First-principles data

When the Σ21 (541)[-111] symmetric tilt grain boundary in diamond-cubic Si is calculated with PBEsol (remark: not checked against measurements; may depend on the cell's size), the grain-boundary energy, γGB is 0.494 J m⁻². When the gas-phase reaction e + SiH(CF3) → CF3⁺ + SiH + 2e is calculated with r²SCAN-D4//ωB97X-D3(BJ) (remark: not checked against measurements), the thermodynamic threshold energy at 0 K is 11.90 eV. When the protolytic elimination of C2H6 from Ga(C2H5)3 + CH3OH to form Ga(C2H5)2(CH3O) in the gas phase is calculated with ωB97X-D3(BJ), the length of the first reactant's gallium–carbon bond undergoing reaction is 1.98 Å, the first-reactant Mayer bond order for the Ga–C bond that undergoes reaction is 1.01, the Hirshfeld atomic charge on gallium in reactant 1 is 0.50 e, the R_H–O (reacting bond in reactant 2) is 0.96 Å and the H–O Mayer bond order in the second reactant (reacting bond) is 0.98. When the second intermediate in the aqueous cleavage of the Si-N bond of SiH(NH2)2-NHSiH3 (a cluster model of hydrogen-rich nitride or polysilazane) by OH⁻ (3 further explicit waters, etchant at 1 mol/L, associative path; at this point: adduct) is calculated with ωB97M-V/SMD//B3LYP-D4, the Si-N WBO (bond to leaving group) is 0.31, the IAO partial charge of the central Si is 1.52 e, the charge of the departing N atom in the intrinsic atomic orbital basis is -0.97 e and the Wiberg bond order of the new Si–O bond is 0.62. When the reaction BuPO3H2 → C4H10O3P* + H* (by C-H scission; BuPO3H2 = butylphosphonic acid) on bare C54-TiSi2(001) (1.57 nm² cell) is calculated with rev-vdW-DF2//r²SCAN+rVV10 (remark: r2SCAN+rVV10 missed its lab check on barriers; other bonds change too; the slab has a lower form), the ETS − EIS, with the adsorbed state as initial state (IS) is 1.39 eV and the transition-state energy relative to the separated reactants is -0.98 eV. When V_O in TiN(001)/m-ZrO2(010)/TiN(001) with 5.5×10¹⁴ cm⁻² extra O (in m-ZrO2, 7.1 Å from the outermost atomic plane of the electrode at interface 1, coordinated by 4 Zr, 9.2×10¹³ cm⁻²) is calculated with LAK (remark: one site in one model; includes a wider rearrangement of the stack; a lone defect's would differ; not checked against measurements), the E^f at EF of the metal electrode, vs. O2 molecules is 6.12 eV, the energy of O uptake by the electrode from this site onto an interior N site, the N relocating towards or into the interface (negative when downhill) is 5.43 eV, the energy to transfer this site's O onto an already vacant N site of the electrode (negative if energetically favourable) is 1.39 eV and the energy to move O from this site to the nearer interface (negative if favorable) is 4.25 eV. We ran HSE06 on Ti incorporated on the Ta sublattice (Ti_{Ta}) in orthorhombic Ta3N5 (Wyckoff position 4c, coordinated by 6 N at an average distance of 2.08 Å) and found that its Ti–N nearest-neighbour bond length for charge +3 is 2.01 Å and its off-center displacement of Ti (charge state +3) is 0.20 Å. We ran scalar-relativistic CCSD(T) on a free pair of neutral magnesium and lanthanum atoms (state: lowest found, energy reference: free atoms) (remark: not checked against measurements) and found that its interatomic potential at 2 Å is 4.953 eV, its interatomic potential at 2.2 Å is 2.692 eV, its interatomic potential at 2.6 Å is 0.569 eV and its interatomic potential at 2.8 Å is 0.182 eV. We ran r²SCAN on Mo (Im-3m) (uniaxial tension along [111] superimposed on a constant hydrostatic tensile stress of 2 GPa, other stress components relaxed, stress and strain relative to the hydrostatic state) (remark: past the first instability in r2SCAN) and found that its lowest normal-mode frequency of a small supercell at tensile strain ε = 22.5% (centre-of-mass translations omitted, negative for an unstable mode) is -0.92 THz. We ran PBEsol ΔSCF on r²SCAN+rVV10 geometries on a surface Al atom (bonded to 6 Ru and 2 Al, and to O of the adsorbate; 0.2 Å above the adsorbate-free surface's top heavy atom) beside reacted AlMe2(OiPr) (split into C4H10AlO (on Al and Ru) and CH3 (on Ru)) on clean RuAl(110) (θ = 1.00 nm⁻²) (remark: its lab check passed, but had no case like this; its calibration, in a metal, may not carry over; other products may be lower) and found that its Al 2p3/2 core-level binding energy relative to EF (calibrated against one experimental peak) is 72.36 eV. We ran r²SCAN on an O atom (of a hydroxyl; neighbours Ga at 1.90 Å (which has 4 O), Ga at 1.97 Å (6 O); H at 1.021 Å; 1.02 Å from the defect) at interstitial H (charge -1; as a hydroxyl; nearest metals Ga at 2.4 Å, Ga at 2.5 Å, Zn at 2.5 Å, Zn at 2.7 Å and In at 2.9 Å) in low-density a-InGaZnO4 model with ρ = 5.53 g·cm⁻³ (remark: such values missed their lab check; a learned potential made the glass; metals trap two of the electrons, and in HSE06 such forms are almost never as stable as charge +1; includes a lasting rearrangement of the glass) and found that its NQCC C_Q for ¹⁷O is 7.08 MHz and its electric field gradient asymmetry parameter is 0.11. When a regular Zn-O bond near the interface of amorphous Al2O3 on amorphous InGaZn4O7 (0.1 Å into the amorphous InGaZn4O7 from interface 2, total charge 0, reaction: Zn-O + H2O → Zn-OH + H-O) is calculated with HSE06 (remark: one path at one site in one model; the bonds that change differ from those named; an end point may not be fully relaxed; the path dips below its end; not checked against measurements), the total-energy change from initial to final state is 0.45 eV. When gaseous OsOCl2⁺ (doublet, cation of: dichlorooxoosmium) is calculated with ωB97X-D3(BJ), the harmonic vibrational frequency of mode 1 of 6 (ascending order) is 123 cm⁻¹, the harmonic vibrational frequency of mode 2 of 6 (ascending order) is 133 cm⁻¹, the harmonic vibrational frequency of mode 3 of 6 (ascending order) is 212 cm⁻¹, the harmonic vibrational frequency of mode 4 of 6 (ascending order) is 487 cm⁻¹, the harmonic vibrational frequency of mode 5 of 6 (ascending order) is 506 cm⁻¹ and the harmonic vibrational frequency of mode 6 of 6 (ascending order) is 1172 cm⁻¹. When a-Ga-Zn-O (Ga:Zn = 1:2) containing an H_i defect (simulation cell of 156 atoms, sample ID 4) is calculated with HISS + transition-state theory with r²SCAN prefactors (remark: a learned potential made the glass; the activation energy is too high, to judge by measurements), the log₁₀ Dq (cm² s⁻¹), q = +1, at 100 °C is -21.4, the log₁₀ Dq (cm² s⁻¹), q = +1, at 200 °C is -17.2, the log₁₀ Dq (cm² s⁻¹), q = +1, at 300 °C is -14.4 and the log₁₀ Dq (cm² s⁻¹), q = +1, at 400 °C is -12.4. When the band of the umbrella of CH3 bonded to Si (one mode per cell) at the reacting site after the step O-H* + SiMe2(NMe2)2 → O-SiMe(NMe2)2* + CH4 on a-SiO2 with 4.1 surface OH sites per nm² (slab model with a cell area of 1.5 nm²) is calculated with rev-vdW-DF2 (remark: such values missed their lab check in r2SCAN+rVV10; one small patch, and a learned potential made the glass; the product may have lower forms), the harmonic frequency is 1249 cm⁻¹. When the Ir(acac)(CO)2/Al(CH3)2Cl/H2 thermal ALD process for IrAl on Al/Ir-terminated IrAl(110) (doses: 10 Pa for 2 s then 100 Pa for 10 s then 100 Pa for 10 s, with 5 s purges, acac: acetylacetonate) is calculated with a mean-field microkinetic model on optB88-vdW//rev-vdW-DF2 (worse than guessing on published processes) (remark: this model missed its lab check; growth from the precursor alone may be false; the model has no sink for the precursor's carbon, so any that stays limits growth; some by-products' volatility is assumed; self-limited growth, off the film's composition; not yet steady), the net growth per cycle (GPC) of Al at 300 °C is 0.33 atoms/nm² and the net growth per cycle (GPC) of Ir at 300 °C is 0.17 atoms/nm².